## ordered ZnSi0.5Ge0.5N2 (space group Pc), -1% biaxial strain in the (001) plane
MACE-MPA-0 (machine-learned potential) results
atomic volume: 11.1 Å3/atom